Computed values

[r2SCAN] rhombohedral thallium bismuth ditelluride [R-3m, #166] (remark: without spin-orbit coupling): calculated band gap = 0.7 eV
[HSE06] orthorhombic Sr2IrO5 [Pnma, #62]: calculated band gap = 2.0 eV
[r2SCAN] Pd3Zn [I4/mmm]: calculated band gap = 0.0 eV
[r2SCAN] tetragonal Pt5TlP [P4/mmm, #123]: calculated band gap = 0.0 eV
[r2SCAN+D4] monoclinic Ge2SiP3 [C2/m, #12]: calculated band gap = 0.8 eV
[r2SCAN] A15 V3Sb [Pm-3n]: calculated band gap = 0.0 eV [measured: band gap 0 eV (A15, a metal, no gap)]
[r2SCAN] orthorhombic YZr2N2 [Immm, #71]: calculated band gap = 0.0 eV
[HSE06] CdMoO2(PO4) [P21/c]: calculated band gap = 2.8 eV
[HSE06] orthorhombic ordered Hf0.5Ti0.5O2 [P2_12_12, #18]: calculated band gap = 4.3 eV [measured: Hf0.5Ti0.5O2 (orthorhombic, Pbcn): optical gap 3.42 eV (film, annealed, indirect allowed transition, XPS Hf:Ti 0.38:0.62, optical absorption)]
[HSE06] calcium ferrite (CaFe2O4): calculated band gap = 2.9 eV [measured: band gap 1.9 eV (p-type)]
[r2SCAN] spinel ZnFe2O4 [Fd-3m]: calculated band gap = 1.3 eV [measured: optical gap 1.91 eV]
[G0W0 with spin-orbit coupling] hexagonal ordered GaSe0.5S0.5 [P-6m2, #187]: calculated band gap = 2.4 eV